Relaxed structures from a DFT study of interstitial H near the interface of amorphous HfO2 on amorphous In2O3

They can include metastable forms and reference structures, such as a clean host or a free molecule. Learned potentials proposed many of the starting structures, and made any amorphous part.

A periodic cell (HHf40In52O158, charge -1), relaxed in r2SCAN:
251
Lattice="11 0 0 0 11 0 0 0 26.2338" pbc="T T T"
O 10.884 9.479 0.018
Hf 7.722 8.132 0.243
Hf 5.583 5.477 0.347
O 9.533 7.141 0.277
O 5.845 9.454 0.253
O 0.012 4.555 0.36
O 1.074 0.828 0.557
In 1.812 5.69 0.588
O 3.895 6.441 0.561
In 9.854 0.224 0.653
O 7.751 0.839 0.747
O 2.739 3.663 0.988
O 2.808 9.67 1.111
In 5.755 0.315 1.402
In 0.766 2.902 1.389
In 4.338 8.288 1.446
O 3.804 1.256 1.6
O 6.482 7.193 1.667
O 8.658 9.3 1.716
O 9.904 1.988 1.9
In 10.718 8.314 1.924
In 7.932 2.888 2.029
O 5.638 4.593 2.119
O 1.521 7.252 2.071
In 2.131 0.144 2.446
O 6.121 1.999 2.64
In 4.222 3.069 2.676
O 1.013 4.741 2.835
O 8.334 4.821 2.777
O 0.192 10.199 3.023
O 5.65 10.146 3.236
O 1.369 1.944 3.26
O 4.238 7.543 3.427
In 7.521 9.153 3.427
In 6.618 5.92 3.461
In 10.166 5.356 3.567
In 2.369 6.467 3.786
O 10.164 7.492 3.847
In 10.283 1.48 3.937
O 8.249 2.107 4.102
O 3.53 4.522 4.125
O 2.64 10.57 4.506
In 6.309 0.956 4.571
O 4.315 2.006 4.641
In 1.642 3.591 4.587
O 7.301 7.519 4.564
O 10.524 3.43 4.825
In 4.193 9.067 4.89
O 7.897 10.526 4.925
In 0.732 9.555 4.986
O 2.215 8.064 5.301
O 6.398 4.982 5.412
O 9.169 5.398 5.493
O 1.332 5.578 5.493
In 8.237 3.546 5.617
O 10.699 0.481 5.683
In 4.762 3.718 5.821
In 9.074 7.404 5.882
In 3.175 0.877 6.143
O 6.628 2.346 6.241
O 5.062 10.689 6.169
O 1.812 2.588 6.427
O 10.359 8.97 6.495
O 4.592 7.926 6.673
In 8.96 10.579 6.671
In 10.798 4.784 6.802
In 2.572 6.739 7.002
O 4.141 5.213 7.209
In 5.995 6.344 7.155
O 7.546 7.908 7.246
O 9.557 3.061 7.397
In 0.318 1.593 7.518
O 4.165 2.353 7.485
O 1.866 10.909 7.618
O 9.952 6.442 7.816
In 5.948 1.362 7.924
In 5.724 9.315 7.92
O 1.496 5.071 8.096
O 7.377 10.77 8.087
O 10.084 0.156 8.405
In 2.899 3.658 8.543
O 1.569 7.717 8.54
O 7.263 5.123 8.568
In 0.388 9.393 8.55
O 4.683 10.943 9.033
In 8.236 7.134 9.158
O 5.922 7.614 9.15
O 1.5 2.145 9.335
In 8.709 3.494 9.347
In 0.33 6.192 9.481
In 2.669 0.366 9.626
O 6.596 2.384 9.636
O 9.588 8.855 9.662
O 10.565 4.239 9.848
In 8.591 10.788 10.015
O 4.034 4.266 10.124
In 6.034 4.479 10.173
H 9.501 6.317 10.303
O 1.363 9.98 10.443
O 9.304 1.796 10.639
O 6.633 10.059 10.843
In 5.544 0.861 10.933
In 0.348 2.792 11.088
In 5.653 8.028 11.207
O 7.865 4.286 11.277
O 3.593 7.417 11.263
O 7.772 7.534 11.347
O 3.567 1.208 11.354
O 0.615 6.989 11.43
O 5.742 5.874 11.736
In 9.75 8.175 11.743
O 1.838 4.302 11.82
In 1.998 8.564 11.844
In 3.668 5.406 11.941
O 9.044 10.229 12.045
In 8.282 2.608 12.439
O 6.753 1.199 12.533
In 7.678 5.909 12.719
O 0.909 1.524 12.779
O 10.232 3.639 12.862
In 0.295 5.422 12.928
In 2.933 2.399 13.015
O 4.504 3.706 13.124
O 5.764 8.747 13.229
O 0.194 8.992 13.241
In 7.212 10.238 13.193
In 10.456 10.945 13.343
O 9.559 6.735 13.367
O 3.079 9.072 13.548
O 9.236 1.542 14.027
O 7.214 3.51 14.175
O 3.978 6.096 14.178
O 1.548 3.902 14.379
O 3.602 1.091 14.585
Hf 0.084 2.608 14.643
O 6.743 6.041 14.575
O 0.819 6.439 14.705
Hf 4.498 8.119 14.729
O 8.756 9.277 14.689
Hf 5.409 4.344 14.792
In 2.237 10.476 14.787
O 6.878 0.348 15.144
Hf 10.46 7.993 15.079
O 0.457 0.508 15.166
Hf 2.439 5.511 15.545
Hf 7.91 2.212 15.61
O 9.662 3.633 15.659
O 1.182 8.843 15.701
O 6.152 8.422 15.87
O 3.607 3.873 15.953
O 3.846 9.784 16.048
Hf 4.904 0.646 16.153
O 5.889 2.617 16.25
O 9.257 6.543 16.265
Hf 7.156 6.846 16.434
O 3.332 7.2 16.36
Hf 8.075 10.085 16.477
O 9.103 0.851 16.602
O 0.861 2.407 16.643
O 5.702 5.385 16.708
O 10.071 9.466 16.939
Hf 9.39 4.742 17.292
Hf 0.051 0.71 17.409
O 1.727 5.057 17.385
Hf 2.243 8.536 17.376
O 8.021 3.243 17.478
O 6.225 10.72 17.467
O 3.659 1.175 17.62
Hf 2.558 3.109 17.64
O 7.863 8.38 17.75
O 1.54 10.421 17.879
Hf 6.226 4.002 17.994
O 0.65 7.491 18.14
O 7.653 5.628 18.245
O 4.392 3.44 18.56
O 10.598 4.447 18.799
Hf 9.902 8.622 18.798
O 8.458 10.39 18.832
O 10.074 1.542 19.049
O 1.499 1.655 18.984
Hf 6.559 9.679 19.108
O 3.178 9.028 19.193
Hf 2.926 0.149 19.365
Hf 1.208 5.818 19.373
O 5.848 7.831 19.37
O 2.124 3.883 19.637
O 3.152 6.246 19.596
O 9.067 7.178 19.907
O 4.963 10.719 19.912
Hf 0.24 2.912 20.13
O 6.136 4.462 20.083
Hf 7.152 6.393 20.214
O 10.501 9.881 20.242
Hf 8.937 0.586 20.437
Hf 4.09 3.662 20.526
Hf 4.034 7.662 20.508
O 7.207 1.784 20.601
O 0.525 7.397 20.669
O 3.673 1.695 20.793
O 7.177 10.221 21.067
O 0.292 4.895 21.192
O 1.941 10.729 21.213
O 9.588 2.468 21.348
O 8.434 5.118 21.297
Hf 5.626 0.761 21.537
O 5.491 6.645 21.517
Hf 0.854 9.082 21.73
Hf 7.453 3.472 21.836
Hf 9.907 6.515 21.84
O 1.098 2.45 21.997
O 3.2 4.704 21.993
O 7.811 7.576 21.999
O 2.797 8.046 22.049
O 5.379 2.841 22.154
O 9.333 0.096 22.38
O 10.02 8.506 22.646
O 4.269 10.907 22.735
Hf 2.483 1.044 22.819
Hf 8.049 9.535 22.886
Hf 1.322 4.427 23.025
O 6.474 4.762 23.212
O 0.645 6.434 23.227
Hf 10.244 1.76 23.285
Hf 6.507 6.781 23.391
O 6.796 0.29 23.528
O 8.213 2.731 23.505
Hf 4.449 4.381 23.627
O 6.164 8.808 23.638
O 0.827 0.57 23.819
O 3.009 2.798 23.823
O 1.165 9.013 23.821
O 9.201 6.266 23.9
O 10.748 3.634 23.993
O 4.579 6.417 23.983
Hf 2.636 7.289 24.009
O 2.51 5.21 24.51
Hf 5.042 10.28 24.543
Hf 10.48 7.851 24.694
O 8.581 8.989 24.81
O 3.153 0.406 24.87
O 3.536 8.891 24.911
O 9.389 1.096 25.03
Hf 7.457 1.729 25.104
In 9.399 4.728 25.323
O 6.902 6.543 25.442
O 4.988 3.876 25.524
O 5.503 1.107 25.593
O 1.293 7.358 25.61
Hf 1.795 10.063 25.56
In 3.563 2.216 25.88
O 7.847 3.557 26.157

A periodic cell (HHf40In52O158, net moment 1 μB), relaxed in r2SCAN:
251
Lattice="11 0 0 0 11 0 0 0 26.2338" pbc="T T T"
O 10.88 9.516 0.005
O 9.508 7.172 0.249
Hf 7.703 8.178 0.2
O 5.844 9.509 0.222
Hf 5.508 5.55 0.303
O 10.969 4.618 0.437
O 3.839 6.537 0.535
In 9.831 0.261 0.616
O 1.07 0.862 0.554
O 7.728 0.9 0.732
In 1.77 5.758 0.662
O 2.709 3.728 0.984
O 2.799 9.71 1.102
In 5.726 0.388 1.367
In 0.766 2.939 1.405
In 4.34 8.355 1.465
O 3.778 1.317 1.574
O 6.468 7.263 1.65
O 8.66 9.376 1.641
O 9.908 2.018 1.856
In 10.693 8.375 1.906
In 7.931 2.895 2.032
O 5.538 4.665 2.073
O 1.479 7.325 2.139
In 2.131 0.185 2.435
O 6.092 2.067 2.616
In 4.171 3.112 2.691
O 1.029 4.82 2.901
O 8.212 4.739 3.068
O 0.185 10.239 3.072
O 5.602 10.163 3.156
O 1.383 1.994 3.281
In 7.464 9.173 3.297
In 6.437 5.966 3.45
O 4.241 7.501 3.42
In 10.135 5.358 3.592
O 9.897 7.46 3.676
In 2.344 6.479 3.837
In 10.295 1.428 3.875
O 8.256 1.984 4.056
O 3.492 4.533 4.192
In 6.346 0.961 4.527
O 7.051 7.617 4.52
O 2.708 10.571 4.454
O 4.359 2.018 4.623
O 10.41 3.441 4.687
In 1.551 3.644 4.68
In 4.254 9.051 4.867
O 7.885 10.424 4.901
In 0.828 9.649 5.042
O 2.236 8.084 5.338
O 6.415 5.023 5.409
In 8.316 3.6 5.466
O 1.266 5.619 5.611
In 8.875 7.528 5.595
O 10.72 0.497 5.682
O 9.249 5.513 5.718
In 4.801 3.724 5.809
In 3.222 0.897 6.079
O 5.137 10.689 6.121
O 6.709 2.401 6.181
O 10.314 8.888 6.375
O 1.839 2.596 6.459
In 8.986 10.603 6.616
O 4.624 7.899 6.66
In 2.651 6.766 7.046
In 10.76 5.001 7.094
In 6.027 6.312 7.146
O 7.586 7.872 7.217
O 4.189 5.181 7.266
O 9.67 3.107 7.401
In 0.343 1.554 7.532
O 4.229 2.316 7.457
O 1.935 10.901 7.511
In 6.03 1.339 7.808
In 5.785 9.289 7.856
O 7.444 10.759 8.081
O 1.608 5.081 8.173
O 10.184 6.648 8.359
In 0.107 8.947 8.415
O 10.183 10.984 8.383
In 2.965 3.592 8.511
O 7.316 5.138 8.6
O 1.763 7.783 8.68
O 4.757 10.891 8.942
In 8.24 7.126 9.137
O 5.947 7.606 9.138
In 8.698 3.451 9.305
In 2.72 0.292 9.434
O 1.518 2.113 9.363
O 6.638 2.365 9.552
In 0.783 6.049 9.804
O 9.496 8.841 9.779
O 10.468 4.355 9.892
In 8.647 10.799 9.999
O 4.029 4.104 10.208
In 6.024 4.452 10.155
O 9.343 1.788 10.602
O 1.377 10.047 10.619
In 5.615 0.794 10.768
O 6.666 9.969 10.873
In 0.366 2.894 11.078
O 3.624 0.974 11.24
O 7.889 7.256 11.239
In 5.65 7.953 11.182
H 0.943 10.732 11.153
O 7.829 4.24 11.278
O 3.523 7.385 11.277
O 1.635 4.774 11.53
O 0.405 7.164 11.497
O 5.708 5.842 11.743
In 9.621 8.256 11.891
In 3.644 5.36 11.977
In 1.97 8.493 12.016
O 9 10.297 12.108
In 8.278 2.564 12.396
O 6.665 1.235 12.471
O 1.066 1.673 12.74
O 10.213 3.668 12.833
In 7.646 5.794 12.777
In 3.141 2.092 12.913
In 0.198 5.502 13.007
O 4.399 3.667 13.149
O 5.805 8.635 13.201
In 7.069 10.28 13.153
O 0.192 9.028 13.343
O 9.471 6.76 13.469
O 3.135 9.057 13.613
In 10.16 10.788 13.755
O 9.247 1.615 14.02
O 7.196 3.524 14.158
O 3.98 6.079 14.191
O 1.489 4.082 14.285
O 3.682 0.981 14.579
Hf 0.153 2.659 14.554
O 6.679 6.045 14.608
O 8.776 9.338 14.679
Hf 5.368 4.328 14.82
O 0.809 6.519 14.76
Hf 4.543 8.085 14.768
In 2.243 10.446 14.839
O 6.888 0.351 15.127
O 0.508 0.565 15.158
Hf 10.46 7.987 15.207
Hf 7.929 2.233 15.606
O 9.687 3.634 15.643
Hf 2.425 5.529 15.55
O 1.196 8.876 15.763
O 3.571 3.867 15.939
O 6.221 8.461 15.853
O 3.865 9.766 16.116
Hf 4.919 0.637 16.204
O 5.89 2.619 16.247
O 9.221 6.53 16.29
O 3.353 7.209 16.366
Hf 7.145 6.834 16.478
Hf 8.045 10.074 16.511
O 9.138 0.822 16.556
O 0.905 2.466 16.59
O 5.685 5.364 16.732
O 10.017 9.349 16.906
Hf 9.399 4.724 17.287
Hf 0.093 0.806 17.415
O 1.728 5.083 17.39
Hf 2.284 8.554 17.414
O 8.033 3.229 17.472
O 6.247 10.748 17.488
O 3.642 1.189 17.621
Hf 2.561 3.147 17.658
O 7.817 8.372 17.791
O 1.502 10.441 17.906
Hf 6.239 3.991 18.02
O 0.657 7.508 18.129
O 7.652 5.613 18.256
O 4.397 3.447 18.562
O 10.605 4.467 18.794
Hf 9.921 8.634 18.83
O 8.474 10.399 18.806
O 10.067 1.591 19.03
O 1.486 1.704 18.958
Hf 6.56 9.691 19.139
O 3.167 9.071 19.232
Hf 2.918 0.179 19.39
Hf 1.202 5.851 19.378
O 5.822 7.857 19.389
O 2.128 3.918 19.646
O 3.139 6.303 19.571
O 9.064 7.193 19.902
O 4.963 10.754 19.908
Hf 0.234 2.953 20.143
O 6.126 4.485 20.088
Hf 7.142 6.417 20.219
O 10.492 9.922 20.255
Hf 8.938 0.614 20.422
Hf 4.086 3.681 20.533
Hf 4.022 7.681 20.539
O 7.201 1.812 20.582
O 0.507 7.444 20.653
O 3.651 1.72 20.795
O 7.189 10.253 21.051
O 0.284 4.932 21.188
O 1.92 10.767 21.215
O 9.579 2.501 21.337
O 8.425 5.147 21.293
Hf 5.627 0.79 21.547
O 5.482 6.66 21.529
Hf 0.85 9.112 21.745
Hf 7.448 3.498 21.828
Hf 9.896 6.545 21.843
O 1.085 2.487 21.999
O 3.198 4.745 21.978
O 7.802 7.612 21.978
O 5.372 2.86 22.148
O 2.779 8.062 22.07
O 9.324 0.139 22.367
O 10.012 8.54 22.64
O 4.251 10.928 22.717
Hf 2.475 1.079 22.823
Hf 8.047 9.574 22.879
Hf 1.317 4.464 23.032
O 6.466 4.787 23.2
O 0.623 6.466 23.23
Hf 10.232 1.8 23.283
Hf 6.524 6.804 23.39
O 6.779 0.331 23.491
O 8.213 2.776 23.499
Hf 4.441 4.421 23.615
O 6.168 8.837 23.632
O 0.814 0.604 23.816
O 2.993 2.842 23.81
O 1.156 9.041 23.831
O 9.166 6.302 23.884
O 10.751 3.671 24.017
O 4.595 6.446 24.018
Hf 2.632 7.32 24.042
O 2.512 5.245 24.492
Hf 5.036 10.316 24.53
Hf 10.472 7.888 24.69
O 8.585 9.039 24.792
O 3.146 0.454 24.856
O 3.528 8.938 24.905
O 9.359 1.121 25.004
Hf 7.439 1.794 25.101
In 9.401 4.788 25.337
O 6.896 6.568 25.437
O 4.974 3.914 25.51
O 5.489 1.159 25.557
O 1.271 7.375 25.622
Hf 1.79 10.115 25.557
In 3.54 2.274 25.87
O 7.862 3.6 26.171

A periodic cell (HHf40In52O158, net moment 1 μB), relaxed in r2SCAN:
251
Lattice="11 0 0 0 11 0 0 0 26.2338" pbc="T T T"
O 10.896 9.489 -0.001
O 9.538 7.133 0.229
Hf 7.731 8.158 0.196
O 5.872 9.472 0.219
Hf 5.601 5.489 0.324
O 0.02 4.595 0.419
O 3.924 6.476 0.521
In 9.857 0.242 0.609
O 1.088 0.816 0.566
In 1.841 5.717 0.559
O 7.749 0.883 0.725
O 2.737 3.69 0.987
O 2.83 9.652 1.111
In 5.749 0.34 1.373
In 0.787 2.918 1.421
In 4.382 8.3 1.453
O 3.793 1.265 1.576
O 6.53 7.197 1.639
O 8.695 9.341 1.638
O 9.929 1.994 1.866
In 10.743 8.321 1.898
In 7.942 2.853 2.034
O 5.586 4.604 2.092
O 1.52 7.224 2.092
In 2.15 0.128 2.45
O 6.111 2.009 2.623
In 4.204 3.052 2.693
O 1.018 4.73 2.924
O 8.221 4.674 3.119
O 0.226 10.159 3.073
O 5.642 10.103 3.156
O 1.386 1.928 3.284
In 7.52 9.136 3.308
O 4.307 7.416 3.406
In 6.425 5.946 3.47
In 10.149 5.317 3.607
O 9.972 7.43 3.696
In 2.378 6.395 3.795
In 10.303 1.38 3.89
O 8.266 1.928 4.047
O 3.513 4.47 4.179
In 6.364 0.893 4.541
O 7.116 7.573 4.517
O 2.727 10.492 4.463
O 4.375 1.945 4.624
In 1.578 3.567 4.672
O 10.424 3.379 4.769
In 4.279 8.969 4.867
O 7.922 10.376 4.921
In 0.84 9.557 5.058
O 2.273 7.992 5.286
In 8.279 3.579 5.408
O 6.402 4.975 5.413
O 1.301 5.542 5.603
In 8.93 7.5 5.625
O 10.726 0.418 5.672
O 9.243 5.474 5.68
In 4.812 3.646 5.809
In 3.245 0.801 6.091
O 5.15 10.611 6.125
O 6.727 2.348 6.188
O 1.884 2.495 6.424
O 10.386 8.819 6.471
O 4.637 7.823 6.669
In 9.018 10.495 6.651
In 10.765 4.905 7.009
In 2.635 6.668 7.01
In 6.036 6.242 7.171
O 7.6 7.814 7.214
O 4.169 5.105 7.26
In 0.347 1.523 7.477
O 4.254 2.238 7.455
O 9.716 3.057 7.481
O 1.895 10.792 7.507
In 6.057 1.277 7.827
In 5.793 9.213 7.873
O 7.443 10.678 8.082
O 1.528 4.9 8.203
O 10.159 0.036 8.392
O 10.079 6.314 8.418
In 3.007 3.542 8.492
O 7.282 5.038 8.587
O 1.689 7.596 8.598
In 0.36 9.172 8.561
O 4.733 10.815 8.943
In 8.274 7.078 9.128
O 5.991 7.519 9.148
O 1.56 2.054 9.299
In 8.712 3.421 9.323
In 2.695 0.205 9.474
O 6.63 2.242 9.604
O 9.565 8.791 9.722
In 0.722 5.975 9.784
In 8.662 10.739 9.986
O 4.02 4.067 10.212
O 10.393 4.295 10.246
In 6.008 4.396 10.157
O 1.359 9.922 10.38
O 9.364 1.742 10.661
In 5.575 0.65 10.773
O 6.702 9.874 10.85
In 0.478 2.711 10.979
O 7.777 4.123 11.237
In 5.735 7.865 11.206
O 3.589 0.942 11.271
O 8.006 7.153 11.25
O 3.599 7.385 11.278
O 0.5 7.16 11.482
O 1.668 4.713 11.574
H 9.879 4.264 11.791
O 5.772 5.78 11.784
In 9.713 8.269 11.843
In 2.038 8.618 11.839
In 3.67 5.378 11.949
O 8.991 10.279 12.096
In 8.116 2.432 12.353
O 6.557 1.098 12.516
O 1.001 1.84 12.809
O 9.848 4.155 12.793
In 7.831 5.686 12.794
In 3.145 2.123 12.902
In 0.355 5.632 13.046
O 4.376 3.7 13.157
O 5.832 8.595 13.21
In 7.121 10.194 13.208
O 0.263 9.118 13.317
O 9.574 6.917 13.519
O 3.147 9.085 13.542
In 10.238 10.89 13.628
O 9.309 1.731 13.954
O 7.154 3.478 14.079
O 4.05 6.106 14.229
O 1.412 4.16 14.339
O 3.649 1.027 14.578
O 6.86 5.979 14.619
Hf 0.161 2.697 14.679
O 8.82 9.452 14.7
Hf 5.387 4.373 14.794
O 0.898 6.621 14.802
Hf 4.518 8.136 14.751
In 2.238 10.453 14.772
O 6.916 0.419 15.139
O 0.519 0.598 15.152
Hf 10.491 8.062 15.171
Hf 7.93 2.302 15.588
O 9.668 3.727 15.616
Hf 2.47 5.574 15.588
O 6.211 8.465 15.824
O 1.214 8.945 15.777
O 3.571 3.882 15.929
O 3.877 9.813 16.069
Hf 4.921 0.672 16.18
O 5.902 2.682 16.236
O 9.293 6.621 16.32
Hf 7.176 6.882 16.444
O 3.369 7.257 16.381
O 9.153 0.935 16.538
Hf 8.086 10.18 16.52
O 0.885 2.482 16.608
O 5.683 5.43 16.705
O 10.093 9.558 16.957
Hf 9.41 4.798 17.292
Hf 0.085 0.763 17.424
O 1.751 5.108 17.404
Hf 2.289 8.591 17.421
O 8.037 3.299 17.451
O 6.238 10.767 17.467
O 3.669 1.228 17.616
Hf 2.577 3.161 17.664
O 7.882 8.44 17.745
O 1.552 10.47 17.929
Hf 6.237 4.053 17.99
O 0.666 7.548 18.135
O 7.661 5.67 18.233
O 4.403 3.497 18.554
O 10.617 4.492 18.79
Hf 9.927 8.667 18.807
O 8.457 10.472 18.802
O 10.091 1.593 19.035
O 1.507 1.727 18.952
Hf 6.569 9.727 19.125
O 3.219 9.099 19.216
Hf 2.947 0.209 19.39
Hf 1.218 5.872 19.385
O 5.864 7.88 19.361
O 3.156 6.323 19.57
O 2.141 3.938 19.65
O 9.079 7.221 19.891
O 4.989 10.79 19.905
Hf 0.251 2.968 20.137
O 6.149 4.505 20.072
Hf 7.166 6.438 20.21
O 10.493 9.934 20.243
Hf 8.946 0.64 20.431
Hf 4.106 3.708 20.531
Hf 4.051 7.707 20.516
O 7.216 1.832 20.593
O 0.53 7.454 20.659
O 3.673 1.748 20.791
O 7.201 10.264 21.053
O 0.299 4.944 21.187
O 1.936 10.787 21.202
O 9.593 2.521 21.337
O 8.448 5.161 21.277
O 5.505 6.683 21.501
Hf 5.645 0.811 21.553
Hf 0.865 9.132 21.733
Hf 7.468 3.519 21.828
Hf 9.915 6.559 21.836
O 1.102 2.503 21.993
O 3.211 4.755 21.985
O 7.824 7.618 21.98
O 2.804 8.093 22.04
O 5.388 2.883 22.149
O 9.339 0.151 22.371
O 10.034 8.553 22.633
O 4.267 10.945 22.719
Hf 2.481 1.086 22.826
Hf 8.067 9.581 22.875
Hf 1.33 4.468 23.029
O 6.48 4.805 23.19
O 0.663 6.479 23.22
Hf 10.244 1.816 23.285
Hf 6.52 6.821 23.375
O 6.797 0.343 23.499
O 8.218 2.787 23.502
Hf 4.46 4.418 23.617
O 6.183 8.851 23.616
O 0.818 0.621 23.805
O 3.01 2.84 23.814
O 1.183 9.059 23.812
O 9.216 6.302 23.873
O 10.761 3.687 24.01
O 4.589 6.454 23.957
Hf 2.654 7.329 24
O 2.521 5.247 24.512
Hf 5.05 10.315 24.525
Hf 10.5 7.89 24.674
O 8.605 9.029 24.788
O 3.15 0.435 24.86
O 3.558 8.925 24.891
O 9.376 1.14 25.012
Hf 7.451 1.797 25.102
In 9.425 4.808 25.356
O 6.915 6.564 25.41
O 5.006 3.891 25.5
O 5.504 1.14 25.57
O 1.318 7.406 25.605
Hf 1.819 10.075 25.576
In 3.562 2.247 25.873
O 7.861 3.623 26.186

A periodic cell (HHf40In52O158, net moment 1 μB), relaxed in r2SCAN:
251
Lattice="11 0 0 0 11 0 0 0 26.2338" pbc="T T T"
O 10.892 9.493 0
O 9.536 7.137 0.239
Hf 7.727 8.15 0.206
O 5.861 9.471 0.23
Hf 5.595 5.491 0.331
O 0.018 4.589 0.41
O 3.914 6.47 0.52
In 9.854 0.242 0.62
O 1.082 0.83 0.562
In 1.831 5.715 0.574
O 7.749 0.875 0.732
O 2.74 3.691 0.986
O 2.819 9.672 1.105
In 5.749 0.343 1.381
In 0.786 2.921 1.415
In 4.356 8.302 1.438
O 3.799 1.275 1.583
O 6.519 7.193 1.638
O 8.686 9.332 1.653
O 9.921 1.999 1.874
In 10.739 8.327 1.898
In 7.942 2.874 2.044
O 5.596 4.605 2.101
O 1.528 7.25 2.081
In 2.145 0.145 2.445
O 6.12 2.012 2.632
In 4.209 3.061 2.698
O 1.036 4.754 2.904
O 8.263 4.732 3.023
O 0.213 10.185 3.056
O 5.632 10.128 3.179
O 1.391 1.949 3.278
In 7.502 9.157 3.32
O 4.285 7.457 3.396
In 6.491 5.932 3.463
In 10.165 5.326 3.611
O 10.034 7.449 3.73
In 2.377 6.423 3.79
In 10.303 1.414 3.893
O 8.264 1.988 4.083
O 3.528 4.487 4.181
O 7.158 7.568 4.509
O 2.704 10.533 4.473
In 6.364 0.925 4.564
O 4.386 1.966 4.643
In 1.594 3.59 4.663
O 10.447 3.404 4.756
In 4.256 9.007 4.848
O 7.913 10.413 4.918
In 0.817 9.576 5.031
O 2.259 8.027 5.28
O 6.442 4.973 5.423
In 8.322 3.563 5.513
O 1.308 5.568 5.582
In 8.965 7.51 5.639
O 10.726 0.454 5.673
O 9.255 5.479 5.68
In 4.826 3.671 5.816
In 3.24 0.828 6.111
O 5.123 10.624 6.134
O 6.73 2.348 6.244
O 1.884 2.527 6.427
O 10.38 8.876 6.469
O 4.637 7.842 6.635
In 9.008 10.545 6.645
In 10.789 4.936 7.018
In 2.655 6.708 6.996
In 6.045 6.271 7.167
O 7.602 7.837 7.199
O 4.201 5.134 7.255
O 9.681 3.082 7.425
In 0.351 1.563 7.487
O 4.248 2.272 7.478
O 1.879 10.843 7.548
In 5.765 9.253 7.847
In 6.043 1.331 7.904
O 7.421 10.716 8.077
O 1.593 4.993 8.159
O 10.126 6.458 8.321
O 10.138 0.089 8.392
In 3.022 3.591 8.522
In 0.366 9.226 8.543
O 7.343 5.054 8.643
O 1.739 7.685 8.59
O 4.702 10.851 8.965
In 8.299 7.119 9.097
O 5.97 7.543 9.103
O 1.544 2.133 9.326
In 8.747 3.419 9.331
In 2.651 0.279 9.514
O 6.643 2.277 9.713
In 0.74 6.065 9.72
O 9.581 8.828 9.711
O 10.458 4.351 10.003
In 8.639 10.754 9.974
O 4.087 4.109 10.208
In 6.09 4.398 10.211
O 1.315 9.979 10.424
O 9.317 1.758 10.691
In 5.533 0.605 10.822
O 6.711 9.881 10.811
In 0.463 2.891 11.024
O 7.965 7.249 11.204
In 5.712 7.926 11.15
O 3.564 0.965 11.307
O 3.605 7.404 11.27
O 7.938 4.188 11.414
O 1.702 4.75 11.518
O 0.513 7.189 11.454
O 5.781 5.818 11.75
In 9.715 8.278 11.824
In 2.049 8.639 11.825
In 3.691 5.386 11.945
O 8.993 10.293 12.094
H 9.508 4.125 12.179
In 7.996 2.345 12.371
O 6.479 1.005 12.587
O 0.981 1.717 12.745
O 10.26 3.869 12.758
In 7.696 5.866 12.79
In 3.133 2.131 12.952
In 0.381 5.639 12.989
O 4.405 3.691 13.137
In 10.521 0.084 13.233
O 5.835 8.565 13.194
O 0.201 9.116 13.302
In 7.185 10.135 13.29
O 9.557 6.81 13.427
O 3.125 9.111 13.543
O 9.277 1.672 13.93
O 7.132 3.43 14.106
O 4.011 6.086 14.193
O 1.469 4.084 14.279
O 3.65 1.03 14.611
O 6.795 5.965 14.632
Hf 0.124 2.697 14.652
Hf 4.492 8.109 14.732
O 8.695 9.267 14.733
Hf 5.375 4.333 14.82
O 0.845 6.576 14.784
In 2.234 10.461 14.824
O 0.494 0.594 15.092
Hf 10.453 8.097 15.146
O 6.92 0.39 15.164
Hf 7.933 2.262 15.598
O 9.658 3.707 15.61
Hf 2.437 5.548 15.563
O 1.201 8.91 15.755
O 3.57 3.87 15.926
O 6.132 8.421 15.851
O 3.858 9.793 16.085
Hf 4.927 0.647 16.202
O 5.898 2.647 16.261
O 9.267 6.596 16.294
O 3.338 7.227 16.351
Hf 7.157 6.874 16.459
Hf 8.096 10.145 16.511
O 9.156 0.906 16.552
O 0.877 2.471 16.592
O 5.681 5.399 16.721
O 10.082 9.5 16.927
Hf 9.403 4.791 17.286
Hf 0.081 0.767 17.407
O 1.735 5.085 17.387
Hf 2.279 8.569 17.409
O 8.042 3.282 17.45
O 6.244 10.741 17.478
O 3.671 1.21 17.629
Hf 2.57 3.147 17.662
O 7.863 8.419 17.748
O 1.544 10.458 17.896
Hf 6.242 4.028 18.004
O 0.661 7.529 18.134
O 7.659 5.654 18.24
O 4.396 3.486 18.552
O 10.608 4.481 18.786
Hf 9.925 8.651 18.808
O 8.474 10.436 18.807
O 1.503 1.712 18.943
O 10.091 1.576 19.033
Hf 6.575 9.701 19.128
O 3.193 9.081 19.209
Hf 2.938 0.188 19.385
Hf 1.21 5.858 19.381
O 5.853 7.859 19.358
O 2.135 3.925 19.644
O 3.147 6.312 19.561
O 9.068 7.217 19.894
O 4.98 10.752 19.912
Hf 0.245 2.955 20.134
O 6.144 4.489 20.08
Hf 7.158 6.423 20.218
O 10.503 9.918 20.241
Hf 8.947 0.622 20.43
Hf 4.102 3.688 20.53
Hf 4.042 7.696 20.511
O 7.213 1.815 20.588
O 0.521 7.438 20.656
O 3.673 1.728 20.784
O 7.204 10.252 21.054
O 0.295 4.93 21.184
O 1.933 10.774 21.204
O 9.591 2.504 21.335
O 8.446 5.146 21.278
Hf 5.643 0.791 21.549
O 5.496 6.676 21.502
Hf 0.862 9.117 21.732
Hf 7.463 3.503 21.828
Hf 9.911 6.546 21.839
O 1.101 2.489 21.989
O 3.209 4.742 21.979
O 7.818 7.604 21.986
O 2.798 8.081 22.04
O 5.385 2.865 22.147
O 9.341 0.136 22.371
O 10.028 8.54 22.634
O 4.265 10.936 22.722
Hf 2.482 1.078 22.825
Hf 8.063 9.57 22.88
Hf 1.329 4.458 23.026
O 6.475 4.796 23.185
O 0.66 6.469 23.213
Hf 10.243 1.803 23.286
Hf 6.511 6.813 23.38
O 6.795 0.331 23.5
O 8.217 2.773 23.5
Hf 4.455 4.412 23.617
O 6.177 8.843 23.621
O 0.823 0.611 23.813
O 3.008 2.834 23.812
O 1.175 9.05 23.813
O 9.216 6.292 23.879
O 10.759 3.675 24.004
O 4.583 6.449 23.959
Hf 2.646 7.321 24.004
O 2.519 5.239 24.505
Hf 5.048 10.31 24.53
Hf 10.493 7.882 24.679
O 8.598 9.02 24.792
O 3.154 0.437 24.861
O 3.548 8.923 24.896
O 9.377 1.129 25.014
Hf 7.453 1.787 25.107
In 9.421 4.791 25.351
O 6.912 6.556 25.413
O 5.005 3.892 25.502
O 5.506 1.135 25.574
O 1.306 7.388 25.603
Hf 1.808 10.087 25.565
In 3.565 2.248 25.875
O 7.861 3.608 26.18
